First-principles data

At the HSE06 level, MgBe5N4 [P63mc] shows a calculated minimum direct energy gap of 5.15 eV, a density of 2.90 g/cm3 and an energy relative to the most stable decomposition products of 63 meV atom⁻¹.

According to r²SCAN0, AlGeO$_3$ [C2/m] has a calculated minimum direct energy gap of 7.51 eV, a density of 4.72 g/cm3 and an energy relative to the most stable decomposition products of 25 meV atom⁻¹.

At the HSE06 level, LiTlS [P4/nmm] shows a calculated minimum direct energy gap of 1.95 eV.

At the HSE06 level, CsAgSe [P4/nmm] shows a calculated minimum direct energy gap of 1.75 eV.

At the r²SCANh level, ScNb$_3$O$_6$ [R$\bar{3}$] shows a calculated minimum direct energy gap of 1.14 eV, a calculated energy gap including spin-orbit interaction of 1.13 eV, a density of 5.12 g/cm3 and an energy relative to the most stable decomposition products of 75 meV atom⁻¹.

According to HSE06, MoSeS [P$\bar{6}$m2] has a calculated minimum direct energy gap of 1.08 eV.

According to HSE06, Cs2NiTe2 [Cmmm] has a calculated minimum direct energy gap of 2.18 eV.

At the HSEsol level, PbBi$_2$MgTi$_2$O$_9$ [P1] shows a calculated minimum direct energy gap of 4.09 eV, a calculated energy gap including spin-orbit interaction of 2.98 eV and a density of 7.54 g/cm3.

According to HSE06, LaWB$_4$ [Pbam] has a calculated minimum direct energy gap of 0.50 eV, a density of 8.85 g/cm3 and an energy relative to the most stable decomposition products of 11 meV atom⁻¹.

According to r2SCAN, Na$_2$ZnPbSn$_4$ [Cc] has a calculated minimum direct energy gap of 0.64 eV.

According to r²SCAN+rVV10, MgZnS2 [P-4m2] has a calculated minimum direct energy gap of 3.21 eV.

At the HSE06 level, ScSbTe$_3$ [C2/c] shows a calculated minimum direct energy gap of 1.09 eV.